DFT results

Formula  Space group  System  Method  Remark  Surface formation energy [J/m^2]
(100)-oriented beta-potassium borohydride surface  -  4.6 Å film  PBEsol+D3(BJ)  doubtful: it includes the strain energy of another functional's geometry  0.33
Y2Sc3GaN6  C2/m  (100) surface, 20.6 Å film  DFT-HSE06  -  0.87
FePt2Ni6 intermetallic  C2/m  (001) slab, 7.2 Å film  EAM (force field)  -  3.17
PtPd8Sn2 intermetallic  Immm  (001) slab, 11.8 Å film  r2SCAN+SOC  doubtful: it includes the strain energy of another functional's geometry  1.43
MgZr3 intermetallic  Pmmn  (100) slab, 10.3 Å film  MS-B86bl  -  1.46
magnesium zinc nitride (Mg2ZnN2)  C2/m  (100) slab, 18.5 Å film  DFT-PBEsol  -  1.27
Ca5Ag intermetallic  P4/mmm  (110) slab, 10.6 Å film  DFT-HSE06  doubtful: it includes the strain energy of another functional's geometry  0.50
TiRhCu intermetallic  I4mm  (110) slab, 11.1 Å film  vdW-DF3-opt2  doubtful: it includes the strain energy of another functional's geometry  2.05
scandium titanium tin oxide (Sc2Ti2Sn2O)  I4/mmm  (100) slab, 6.2 Å film  DFT-HSE06  doubtful: it includes the strain energy of another functional's geometry  1.41
yttrium bismuth oxide (YBiO4)  P2/c  (001) slab, 8.2 Å film  DFT (LDA)  doubtful: it includes the strain energy of another functional's geometry  1.44
MgInBr3  Pnma  (010) surface, 3.9 Å film  DFT-HSE06  -  0.06
lanthanum palladium phosphide (LaPdP)  P63/mmc  (11-20) slab, 8.5 Å film  DFT-r2SCAN  -  1.29
Sr2Au3Al6 intermetallic  P-62m  (10-10) slab, 13.7 Å film  PET-OMAD-S (machine-learned potential)  -  0.96
Fe3Al5 intermetallic  P4/mmm  (110) slab, 10.4 Å film  DFT-PBEsol  -  2.07
tungsten arsenide (W5As4)  I4/m  (110) slab, 6.8 Å film  DFT-r2SCAN  -  1.21
barium ruthenium phosphide (BaRuP)  P4/nmm  (101) slab, 11.2 Å film  r2SCAN+SOC  doubtful: it includes the strain energy of another functional's geometry  0.93